DFT results

Sc₂InN₃ (#164) was studied in r²SCAN, where its energy relative to the C2/m ordering with 50% unlike pairs equals -9.497 meV atom⁻¹.